Simulation summary

Q: What does r²SCAN give for BaCaMg2Ge2 (space group P-3m1)?
A: The per-atom electron population of the occupied Ba(5p) states is 6.0, the occupied Ba 5p band centre relative to EF is -14.00 eV, the per-atom electron population of the occupied Ge(4s) states is 1.7, the occupied Ge 4s band centre relative to EF is -8.24 eV, the per-atom electron population of the occupied Ge(4p) states is 4.5 and the occupied Ge 4p band centre relative to EF is -1.93 eV.

Task: estimate the r²SCAN result for Ba₂AgIn₃Ge₄ (space group P4̄m2, tetragonal).
Answer: per-atom electron population of the occupied In(5p) states 2.1, occupied In 5p band centre relative to EF -4.20 eV, per-atom electron population of the occupied Ge(4s) states 1.5, occupied Ge 4s band centre relative to EF -8.40 eV, per-atom electron population of the occupied Ge(4p) states 3.1 and occupied Ge 4p band centre relative to EF -2.81 eV

Q: What does r2SCAN+rVV10 give for Cs₃Tl₃PbI₈ (space group R3̄m, rhombohedral)?
A: The per-atom electron population of the occupied Cs(5p) states is 6.0, the occupied Cs 5p band centre relative to the VBM is -7.51 eV, the per-atom electron population of the occupied Tl(6s) states is 2.0, the occupied Tl 6s band centre relative to the VBM is -3.62 eV, the per-atom electron population of the occupied Tl(6p) states is 0.9 and the per-atom electron population of the occupied Pb(6s) states is 2.0.

Q: What does r2SCAN+rVV10 give for Cs2SnSe2S (space group C2/m)?
A: The per-atom electron population of the occupied Cs(5p) states is 6.0, the occupied Cs 5p band centre relative to the VBM is -7.55 eV, the per-atom electron population of the occupied Sn(5s) states is 1.2, the occupied Sn 5s band centre relative to the VBM is -7.62 eV, the per-atom electron population of the occupied Sn(5p) states is 2.1 and the per-atom electron population of the occupied Se(4p) states is 4.9.

Task: estimate the r²SCAN result for BaAgIn (space group Pnma, orthorhombic).
Answer: per-atom electron population of the occupied Ba(5p) states 6.0, occupied Ba 5p band centre relative to EF -14.20 eV, per-atom electron population of the occupied Ag(4d) states 9.8, occupied Ag 4d band centre relative to EF -5.05 eV, per-atom electron population of the occupied In(5s) states 1.6 and occupied In 5s band centre relative to EF -5.38 eV

Q: What does r²SCAN give for BaCu₄Ge₂ (space group Cmmm, orthorhombic)?
A: The per-atom electron population of the occupied Ba(5p) states is 6.0, the occupied Ba 5p band centre relative to EF is -13.62 eV, the per-atom electron population of the occupied Cu(3d) states is 9.7, the occupied Cu 3d band centre relative to EF is -3.15 eV, the per-atom electron population of the occupied Ge(4s) states is 1.7 and the occupied Ge 4s band centre relative to EF is -8.50 eV.

Q: What does r²SCAN give for HfCo₂P₂ (space group I4/mmm, tetragonal)?
A: The per-atom electron population of the occupied Hf(5d) states is 3.2, the occupied Hf 5d band centre relative to EF is -4.01 eV, the per-atom electron population of the occupied Co(3d) states is 8.0, the occupied Co 3d band centre relative to EF is -2.86 eV, the per-atom electron population of the occupied P(3p) states is 3.6 and the occupied P 3p band centre relative to EF is -6.41 eV.

Task: estimate the r2SCAN+rVV10 result for La2PtS (space group R-3m).
Answer: per-atom electron population of the occupied La(5d) states 2.0, occupied La 5d band centre relative to EF -3.06 eV, per-atom electron population of the occupied La(4f) states 0.2, occupied La 4f band centre relative to EF -2.79 eV, per-atom electron population of the occupied Pt(5d) states 8.9 and occupied Pt 5d band centre relative to EF -3.76 eV

Task: estimate the r2SCAN+rVV10 result for NaTl₂In₃Cl₆ (space group C2/m, monoclinic).
Answer: per-atom electron population of the occupied Cl(3p) states 5.5 and occupied Cl 3p band centre relative to the VBM -2.99 eV

Q: What does r2SCAN+rVV10 give for CaH₂Cl₆ (space group C2/c, monoclinic)?
A: The per-atom electron population of the occupied H(1s) states is 0.4, the occupied H 1s band centre relative to the VBM is -5.62 eV, the per-atom electron population of the occupied Cl(3p) states is 5.4 and the occupied Cl 3p band centre relative to the VBM is -2.06 eV.

Q: What does r²SCAN give for Y₂Pd₄InAl (space group P3̄m1, trigonal)?
A: The per-atom electron population of the occupied Y(4d) states is 1.9, the occupied Y 4d band centre relative to EF is -2.50 eV, the per-atom electron population of the occupied Pd(4d) states is 9.3, the occupied Pd 4d band centre relative to EF is -3.34 eV, the per-atom electron population of the occupied In(5s) states is 1.2 and the occupied In 5s band centre relative to EF is -6.12 eV.

Q: What does r2SCAN+rVV10 give for La₆SiSb₂S₃ (space group C2/m, monoclinic)?
A: The per-atom electron population of the occupied La(5d) states is 2.0, the per-atom electron population of the occupied La(4f) states is 0.2, the occupied La 4f band centre relative to EF is -2.04 eV, the per-atom electron population of the occupied Si(3p) states is 3.0, the occupied Si 3p band centre relative to EF is -1.24 eV and the per-atom electron population of the occupied Sb(5s) states is 1.4.

Q: What does r²SCAN give for Ca₂Os₃B₅ (space group C2, monoclinic)?
A: The per-atom electron population of the occupied Os(5d) states is 7.0, the occupied Os 5d band centre relative to EF is -3.53 eV, the per-atom electron population of the occupied B(2p) states is 2.6 and the occupied B 2p band centre relative to EF is -4.49 eV.

Q: What does r²SCAN give for La₂ZrPt₄Ga₃ (space group P4̄m2, tetragonal)?
A: The per-atom electron population of the occupied La(5d) states is 2.0, the occupied La 5d band centre relative to EF is -2.64 eV, the per-atom electron population of the occupied La(4f) states is 0.2, the occupied La 4f band centre relative to EF is -2.17 eV, the per-atom electron population of the occupied Zr(4d) states is 2.9 and the occupied Zr 4d band centre relative to EF is -2.63 eV.

Task: estimate the r²SCAN result for Ba₄Au₉In₁₃ (space group P6̄m2, hexagonal).
Answer: per-atom electron population of the occupied Ba(5p) states 6.0, occupied Ba 5p band centre relative to EF -13.78 eV, per-atom electron population of the occupied Au(5d) states 9.6, occupied Au 5d band centre relative to EF -4.84 eV, per-atom electron population of the occupied In(5s) states 1.3 and occupied In 5s band centre relative to EF -5.39 eV

Task: estimate the r²SCAN result for Ta₂PdPt₆ (space group C2/m, monoclinic).
Answer: per-atom electron population of the occupied Ta(5d) states 3.8, occupied Ta 5d band centre relative to EF -3.76 eV, per-atom electron population of the occupied Pd(4d) states 9.2, occupied Pd 4d band centre relative to EF -3.88 eV, per-atom electron population of the occupied Pt(5d) states 8.9 and occupied Pt 5d band centre relative to EF -3.79 eV